formula & space group & case & theory & work function [eV] \\
\hline
MnPdGe & - & (10-10) film, about 10 Å thick, with Ni for the outermost Pd & DFT-r2SCAN & 4.48 \\
gamma-TiCu & No. 129 & (001) facet, 11.7 Å film & DFT-PBEsol & 4.26 \\